{"compound": "zinc-blende GaAs", "space_group": "F-43m", "system": "As on Ga's site next to B on Ga's site, charge +1, spin 1/2, about Cs symmetry, nucleus: As with 1 As at 2.49 Å and 3 Ga at 2.49 Å, 4.15 Å from the atom with the most spin, mean of 2 alike", "method": "HSE06", "remark": "the isotropic part lacks core polarization; in a test radical the isotropic part was over 25% off the all-electron value", "⁷⁵As isotropic hfcc [MHz]": 35.0, "⁷⁵As anisotropic hyperfine constant b (A∥ = a + 2b) [MHz]": 27.1}
{"compound": "platinum", "space_group": "Fm-3m", "system": "Br trapped at a vacancy", "method": "r2SCAN", "remark": "not checked against measurements; run without spin, though r2SCAN would give the crystal moments; the small cell strains the interstitial, raising its energy", "common logarithm of the vacancy content per matrix atom that puts half of the Br in Br–vacancy complexes at 100 °C": -62.3, "common logarithm of the vacancy content per matrix atom that puts half of the Br in Br–vacancy complexes at 400 °C": -35.3, "common logarithm of the vacancy content per matrix atom that puts half of the Br in Br–vacancy complexes at 800 °C": -22.8}
{"compound": "perovskite BaTiO3/BaSnO3 (001) superlattice", "system": "3 and 1 cation planes in turn, stress-free, space group Amm2, pseudocubic axes a ≤ b", "method": "PBEsol on r2SCAN+rVV10 geometries", "remark": "not checked against measurements", "mean Sn Born charge Z* parallel to a [e]": 4.45, "average Born effective charge of Sn along the b axis [e]": 4.45, "mean Z*cc(Sn) [e]": 5.54, "mean O Born charge Z* parallel to a [e]": -2.72, "average Born effective charge of O along the b axis [e]": -2.72, "mean Z*cc(O) [e]": -2.94}
{"compound": "amorphous indium gallium zinc oxide with an atomic ratio of In:Ga:Zn = 5:1:3", "system": "Zn atom (bonded to 5 O; 3.07 Å from the defect) at interstitial H (charge +1; as a hydroxyl; nearest metals Zn at 2.4 Å, Zn at 2.5 Å, Zn at 2.5 Å, In at 2.6 Å and In at 2.7 Å)", "method": "r2SCAN", "remark": "such values missed their lab check; a learned potential made the glass; the structure isn't a minimum in HSE06; includes a lasting rearrangement of the glass", "⁶⁷Zn quadrupolar coupling constant C_Q [MHz]": 13.7, "electric field gradient asymmetry parameter": 0.58}
{"compound": "bare (001) surface of the monoclinic polymorph of HfO2", "system": "ordered monolayer of the thiol C6HF5S (R-SH → RS* + H*, R = pentafluorophenyl, H* on a surface anion)", "method": "r2SCAN+rVV10 on rev-vdW-DF2 geometries", "remark": "not checked against measurements; the surface may rebuild to a lower form; a small difference, which magnifies errors; at one density or more, includes a rearrangement of the surface", "incremental reaction energy per added molecule (2.53 → 3.79 nm⁻², negative if exothermic) [eV]": -1.7}
{"compound": "the reaction N2O* → N2* + O* on Ir(111) precovered with 2.9 PF3 per nm²", "system": "1.03 nm² cell", "method": "rev-vdW-DF2", "remark": "this method missed its lab check on clean surfaces' barriers", "ETS − EIS, with the adsorbed reactant as initial state [eV]": 0.10, "reverse reaction barrier with respect to separately adsorbed products [eV]": 2.27, "ETS relative to the gas-phase reactant [eV]": -0.53, "transition-state destabilization relative to the clean surface, both energies referenced to the gas (positive = less stable) [eV]": -0.01}
{"compound": "m-zirconium oxide", "system": "native O interstitial complexed with Ti on the Zr site, charge +1, spin 1/2, about C1 symmetry, nucleus: Zr with 8 O at 2.10 to 2.37 Å, 2.2 Å from the atom with the most spin", "method": "PBEsol on HSE06 geometries", "remark": "the isotropic part lacks core polarization", "⁹¹Zr dipolar hyperfine term T (A∥ = a_iso + 2T) [MHz]": -0.22}
{"compound": "ZnEt2 adsorbed on GaN(0001), with H on three in four of the top Ga atoms", "system": "non-dissociative adsorption, θ = 0.95 nm⁻²", "method": "r2SCAN+rVV10", "remark": "partly dissociated, with a bond stretched by over 18%; the slab has an unscreened polarization field; at best metastable, as a reacted form is lower in r2SCAN+rVV10; a bond of the surface opens", "E_def(surface) [eV]": 1.52, "deformation energy of the adsorbate [eV]": 2.65, "interaction energy of the deformed adsorbate and surface [eV]": -5.79, "adsorption energy contribution from nonlocal vdW correlation [eV]": -0.62}